Calculated properties

| formula | symmetry | case | experiment | theory | remark | result |
|---|---|---|---|---|---|---|
| Al3Ag (100) surface | No. 129 | 7.2 Å thick layer | - | DFT-HSE06 | doubtful: it includes the strain energy of another functional's geometry | surface energy σ 1.00 J/m² |
| Ga4Ni8VZr3 | No. 221 | - | - | DFT-r2SCAN | - | theoretical density 8.281 g/cm^3; mean nearest-neighbour distance 2.503 Å; a-axis lattice constant 5.992 Å; mean interatomic distance between vanadium and its 8 nearest neighbouring atoms 2.406 Å; mean interatomic distance between zirconium and its 8 nearest neighbouring atoms 2.664 Å |
| ordered In0.375Al0.625P0.125As0.875 | No. 6 | - | - | DFT-r2SCAN | - | calculated widest band gap in the vicinity of the Fermi level 1.570 eV; calculated energy gap between occupied and unoccupied states 1.570 eV |
| Zn2AgAu2Sr | No. 164 | - | - | DFT-PBEsol | - | stiffness matrix element C33 71.59 GPa; stiffness matrix element C44 26.39 GPa; Poisson's ratio from the Hill-averaged bulk and shear moduli 0.330; longitudinal sound speed in the polycrystalline material 3.305 km s⁻¹; v_t (polycrystal) 1.665 km s⁻¹; Debye temperature from elastic constants 204.6 K |
| Au6Ni2PdAgSr2 | No. 5 | - | - | BEEF-vdW | doubtful | D(E) averaged from about 0.4 eV below to about 0.4 eV above E_F 0.448 states/eV per atom |
| AlGa3PN2As | No. 6 | - | - | DFT-r2SCAN | - | theoretical density 4.896 g/cm^3; mean nearest-neighbour distance 2.073 Å; a-axis lattice constant 5.794 Å; unit cell dimension b 3.527 Å; c lattice constant 6.142 Å; β (conventional cell) 90.13 ° |
| KRhTe2 | P-3m1 | - | - | TASK | - | calculated widest band gap in the vicinity of the Fermi level 1.108 eV; calculated energy gap between occupied and unoccupied states 1.108 eV |
| Hf2Se3 | C2/c | (010) surface, 22.3 Å film | - | DFT (LDA) | - | calculated band gap E_g 0.00 eV |
| MnZrSrBaO6 | No. 216 | - | - | DFT-PBEsol | not the ground state | heat of formation -2.87 eV atom⁻¹ |
| La4Al3InSe8 | Cm | - | - | DFT-HSE06 | - | heat of formation -1.56 eV atom⁻¹ |
| TiBaN2 | No. 129 | vanadium substituting for Ti, substituted fraction x = 1/8 | - | DFT-HSE06 | - | calculated energy gap between occupied and unoccupied states 1.286 eV; total spin moment per cell 1 Bohr magnetons; highest spin moment of any atom 0.758 Bohr magnetons |
| InVF3 (110) surface | No. 12 | 11.1 Å thick layer | - | HSEsol | - | highest spin moment of any atom 2.022 Bohr magnetons |
| VZnAgO4 | No. 82 | - | - | PET-OMat-S (machine-learned potential) | - | bulk modulus 56 GPa |
| Al23MgN16As8 | No. 156 | - | - | DFT-HSE06 | - | D(E) averaged from about 0.4 eV below to about 0.4 eV above E_F 0.059 states/eV per atom |
| Co4NbSc | No. 216 | neutral V_Sc, 24-atom supercell, elemental reference states | - | vdW-DF-cx | doubtful: it includes the strain energy of another functional's geometry | defect formation energy 2.93 eV |
| Al3GaInY2N7 | No. 8 | - | - | DFT-PBEsol | doubtful | directionally averaged hole effective mass (harmonic mean) 2.064 m_0 |
| ordered GaAs0.5Sb0.5 (100) surface | No. 4 | 3.8 Å thick layer | bulk GaAs0.5Sb0.5 (alloy, F-43m): band gap 0.81 eV | DFT-HSE06 | - | calculated smallest valence-to-conduction band gap at the same k-point 1.335 eV |
| ScCl2Br | No. 12 | - | - | DFT (LDA) | - | calculated band gap E_g 2.95 eV |
| CoIr2Ti4 | No. 166 | neutral Co_Ir, periodic cell with 28 atoms | - | BEEF-vdW | doubtful | total spin moment per cell 3.286 Bohr magnetons |
| SnGa2Au5La | No. 123 | neutral V_Sn, 36-atom supercell, elemental reference states | - | DFT-PBEsol | - | defect formation energy 0.99 eV |
| β-NaFeO2-type MgSiN2 | - | Se_N (site 2 of 2), doped with 12.5% selenium | undoped MgSiN2 (Pna21): band gap 5.6 eV (X-ray emission and absorption) | DFT-r2SCAN | - | calculated widest band gap in the vicinity of the Fermi level 1.916 eV; calculated energy gap between occupied and unoccupied states 0.671 eV |
| Al3IrCa3Si2 | No. 189 | - | - | rev-vdW-DF2 | doubtful | D(E) averaged from about 0.2 eV below to about 0.2 eV above E_F 0.686 states/eV per atom |
| Bi2NdLi3 (10-10) surface | No. 164 | 8.1 Å thick layer | - | DFT-PBEsol | - | work function φ 3.78 eV |
| RhMn3Ti4 | No. 47 | Re_Mn (site 1 of 2), substituted fraction x = 1/12 | - | DFT-PBEsol | - | energy of substitution 0.02 eV |
| SnAuSb (001) surface | No. 198 | 10.0 Å thick layer | - | WC | doubtful: it includes the strain energy of another functional's geometry | surface energy σ 0.59 J/m² |
| ZrI2Cl | No. 38 | - | - | HSE06+D3(BJ) | - | calculated energy gap between occupied and unoccupied states 0.830 eV |
| AuNi3YB | No. 162 | - | - | DFT-PBEsol | - | D(E) averaged from about 0.4 eV below to about 0.4 eV above E_F 0.452 states/eV per atom |
| ordered Hf0.5Zr0.5B2 | No. 191 | - | - | DFT-HSE06 | - | calculated band gap E_g 0.00 eV |
| Al2RhTa | No. 123 | Hf_Ta, substituted fraction x = 1/8 | - | DFT-r2SCAN | - | energy of substitution -0.34 eV |
| Al5In2As5Sb2 | No. 8 | Sn_In (site 2 of 2), substituted fraction x = 1/6 | - | DFT-PBEsol | doubtful | energy of substitution 0.85 eV |
| PbRu2ZrO6 | R3 | - | - | DFT-r2SCAN | - | D(E) averaged from about 0.4 eV below to about 0.4 eV above E_F 0.421 states/eV per atom; DOS spin polarization near E_F -78.81 %; highest spin moment of any atom 0.671 Bohr magnetons |
| Sn2NiRuTa2 | No. 122 | - | - | DFT-HSE06 | - | Voigt–Reuss–Hill shear modulus 84.51 GPa; Hill-averaged Young's modulus 218.8 GPa; stiffness matrix element C11 292.0 GPa; stiffness matrix element C12 120.9 GPa; stiffness matrix element C13 120.2 GPa; stiffness matrix element C33 289.7 GPa |